Within PET-OMat-S (machine-learned potential), Cs2HAuBr6 (I4/mmm) is found to have a ΔH_f of -1.04 eV atom⁻¹.
Ba4IrS6 (#167) was studied in LDA (remark: doubtful: it includes the strain energy of another functional's geometry), where its ΔH_f equals -1.84 eV atom⁻¹.